- ordered In0.4Ga0.6P (No. 160): LDA theoretical bandgap energy 0.73 eV [measured: In0.4Ga0.6P (alloy, F-43m): optical gap = 1.85 eV (approximate, 3.5-4 nm film made by ion implantation on GaP(111), optical absorption)]
- Pd (palladium): PBE density of electronic states g(E) within roughly 0.2 eV on either side of the Fermi level 2.250 states/eV per atom, avg. Fermi velocity vF 2.679 10⁵ m/s
- Al2NP (P3m1): PBE ΔHf -0.69 eV/atom
- PtPdSi2 (No. 31), +0.8% isotropic strain within the (001) plane: PET-OMat-S (machine-learned potential) atomic volume 15.3 Å^3/atom
- CaTaNb2O6 (No. 38), ε_biax = -4.5% in the (100) plane, all other strains zero: PBEsol average nearest-neighbor distance 1.981 angstrom, distance from niobium to the closest atom in its first coordination shell 1.872 angstrom, longest Nb bond length in the first coordination shell 2.103 angstrom
- trigonal elemental selenium (No. 154), uniaxial strain ε = +1% along [0001]: PBE+D3(BJ) hole effective mass (harmonic mean over directions) 0.212 m₀, elastic strain energy 0.525 meV per atom, uniaxial stress σ (positive in tension) 0.673 GPa [measured: unstrained Se (trigonal, P3121): hole mass = 1.4 m_e (density-of-states)]
- GeGaSbTe4 (R3m): r2SCAN (remark: doubtful: it includes the strain energy of another functional's geometry) ΔHf 0.00 eV/atom
- LiNbO3-type magnesium metasilicate: PBE θD from the mean sound velocity 959.9 K [measured: MgSiO3 (enstatite, Pbca): Debye temperature = 731 K (from elastic constants, from room-temperature mean sound velocity)]
- Al3BSb2As2 (No. 25): LDA Hill-averaged shear modulus GH 41.50 GPa, Hill Young's modulus EH 104.6 GPa, VRH Poisson's ratio 0.261, Vickers hardness predicted by an empirical model 6.266 GPa, longitudinal wave speed cL in a polycrystal 5.367 km s⁻¹, vt (polycrystal) 3.053 km s⁻¹
- Na2SrSnO4 (No. 187): GW (G0W0@PBE) theoretical min. direct gap 2.632 eV
- ordered Hf0.5Ti0.5N (No. 123), +2.4% [100]/[001] shear strain: PBE average nearest-neighbor distance 2.208 angstrom, distance from titanium to the closest atom in its first coordination shell 2.208 angstrom, longest Ti bond length in the first coordination shell 2.215 angstrom
- Ge3Si3N8 (Cc): HSE06@PBE theoretical bandgap energy 4.57 eV